First-principles data

Crystal; Symmetry; System; Theory; Remark; Lowest phonon scattering resonance frequency (sharp or broad) from phase-shift analysis [THz]
corundum (aluminum(III) oxide); -; S_O center, charge state q = 0; r2SCAN + T-matrix; not checked against measurements; 6.2
monoclinic gallium sesquioxide; -; Rh_Ga center, Ga_oct site, q = 0; r2SCAN + T-matrix; not checked against measurements; 5.2
wurtzite GaN; P63mc; Bi on Ga's site, charge +2; HSE06 (partly with r2SCAN force constants) + T-matrix; "not checked against measurements; the defect's scattering is probably a little low; a charged defect's resonance can depend on the cell's size; from a small supercell, whose images affect the defect strongly"; 3.0
4H-carborundum; P63mc, no. 186; Ni_Si center, 4H structure, defect on Si_h with net charge -1 and 3 unpaired electrons; HSE06 (partly with r2SCAN force constants) + T-matrix; "not checked against measurements; the defect's scattering is probably a little low; a charged defect's resonance can depend on the cell's size; leaves out scattering by the defect's spin or reorientation; from a small supercell, whose images affect the defect strongly"; 6.3